Computed values

4H-silicon carbide, hydrogen–carbon defect pair (H_i–C_i), 4H polytype, charge 0, Cs symmetry, atom: the defect's H, with 1 C as neighbours
functional: r2SCAN meta-GGA
single-atom (Einstein) wavenumber (stiffest axis, with all other atoms held): 2824 cm-1
single-atom (Einstein) wavenumber (middle axis, with all other atoms held): 1416 cm-1
single-atom (Einstein) wavenumber (softest axis, with all other atoms held): 1140 cm-1

monoclinic hafnia in P21/c, no. 14, vacancy–nitrogen defect pair (V_O–N_O), charge +3, at a 3-fold site of O, C1 symmetry, atom: the defect's N, with 1 O and 3 Hf as neighbours
functional: r2SCAN meta-GGA
single-atom (Einstein) wavenumber (stiffest axis, with all other atoms held): 660 cm-1
single-atom (Einstein) wavenumber (middle axis, with all other atoms held): 590 cm-1
single-atom (Einstein) wavenumber (softest axis, with all other atoms held): 374 cm-1

corundum (aluminum oxide), carbon–carbon defect pair (C_O–C_O), charge -2, C1 symmetry, atom: the defect's C with the shorter distance to its nearest Al, with 4 Al and 1 C as neighbours
functional: r2SCAN meta-GGA
single-atom (Einstein) wavenumber (stiffest axis, with all other atoms held): 888 cm-1
single-atom (Einstein) wavenumber (middle axis, with all other atoms held): 774 cm-1
single-atom (Einstein) wavenumber (softest axis, with all other atoms held): 467 cm-1

α-quartz silicon dioxide, substitutional magnesium impurity at the silicon site, charge -2, C2 symmetry, atom: the defect's Mg, with 4 O as neighbours
functional: PBEsol at r2SCAN's lattice
single-atom (Einstein) wavenumber (stiffest axis, with all other atoms held): 453 cm-1

silicon, nitrogen–antimony defect pair (N_i–Sb_Si), charge +1, Cs symmetry, atom: the defect's N, with 3 Si as neighbours
functional: r2SCAN meta-GGA
single-atom (Einstein) wavenumber (stiffest axis, with all other atoms held): 797 cm-1
single-atom (Einstein) wavenumber (middle axis, with all other atoms held): 700 cm-1
single-atom (Einstein) wavenumber (softest axis, with all other atoms held): 266 cm-1

beta-silicon nitride, nitrogen on the silicon site, charge -1, C1 symmetry, atom: the defect's N, with 2 N as neighbours
functional: r2SCAN meta-GGA
remark: the defect has a further local mode, which wasn't calculated
single-atom (Einstein) wavenumber (stiffest axis, with all other atoms held): 877 cm-1
single-atom (Einstein) wavenumber (middle axis, with all other atoms held): 780 cm-1
single-atom (Einstein) wavenumber (softest axis, with all other atoms held): 467 cm-1

m-zirconium dioxide, hydrogen–carbon defect pair (H_i–C_O), charge +3, at a 3-fold site of O, C1 symmetry, atom: the defect's C, with 1 H, 2 O and 3 Zr as neighbours
functional: r2SCAN meta-GGA
single-atom (Einstein) wavenumber (stiffest axis, with all other atoms held): 1070 cm-1
single-atom (Einstein) wavenumber (middle axis, with all other atoms held): 824 cm-1
single-atom (Einstein) wavenumber (softest axis, with all other atoms held): 672 cm-1

BN in F-43m, Be on B's site next to C on N's site, charge 0, C3v symmetry, atom: the defect's C, with 3 B and 1 Be as neighbours
functional: HSE06 at r2SCAN's lattice
single-atom (Einstein) wavenumber (stiffest axis, with all other atoms held): 965 cm-1

diamond-cubic Ge in Fd-3m, O on Ge's site, at the measured lattice, charge 0, C2v symmetry, atom: the defect's O, with 2 Ge as neighbours
functional: r2SCAN meta-GGA
remark: a nearby empty level may soften the modes too much
single-atom (Einstein) wavenumber (stiffest axis, with all other atoms held): 599 cm-1
single-atom (Einstein) wavenumber (middle axis, with all other atoms held): 240 cm-1
single-atom (Einstein) wavenumber (softest axis, with all other atoms held): 118 cm-1

ordered Hf0.5Zr0.5O2 in Pc, no. 7, hydrogen–silicon defect pair (H_i–Si_Hf), polar orthorhombic phase, Hf and Zr in alternate (001) planes, charge +1, C1 symmetry, atom: the defect's Si, with 6 O and 1 H as neighbours
functional: r2SCAN meta-GGA
remark: the structure may be metastable in r2SCAN
single-atom (Einstein) wavenumber (stiffest axis, with all other atoms held): 513 cm-1
single-atom (Einstein) wavenumber (middle axis, with all other atoms held): 471 cm-1
single-atom (Einstein) wavenumber (softest axis, with all other atoms held): 431 cm-1